DFT results

Rb2SnBrClI4 (space group I4mm) by PBE → V/N 42.9 Å³ per atom
ZrVN2 (zirconium vanadium nitride) (space group P-6m2) by PET-OMat-S (machine-learned potential) → Hill shear modulus 113.0 GPa, E_VRH 294.8 GPa, C11 426.2 GPa, C12 142.9 GPa, C13 156.2 GPa, C33 514.1 GPa
PbSiAs2 (space group R3m), at 6 GPa by rev-vdW-DF2 → V/N 22.9 Å³ per atom
Sr-Pd-Cd compound Sr2Pd5Cd5 (space group P-6m2) by PBEsol (remark: doubtful: it includes the strain energy of another functional's geometry) → E_form -0.39 eV per atom
ordered Si0.5Ge0.5 (space group P3m1), at 3 GPa by PBE → relative volume variation -3.619 %
CdZn3S2Se2 (space group P3m1) by PBEsol → hole conductivity effective mass (directional harmonic mean) 0.283 m_e
In3AlP3As (space group Aem2), ε_[010] = +0.5%, uniaxial by SevenNet-0 (machine-learned potential) → V/N 25.6 Å³ per atom
In4P2AsSb (space group Pm), +1.5% strain along [001], no Poisson relaxation by r2SCAN → nearest-neighbor distance averaged over all atoms 2.620 angstrom, shortest center-to-vertex distance in the As coordination polyhedron 2.625 angstrom, first-shell As bond distance (max.) 2.725 angstrom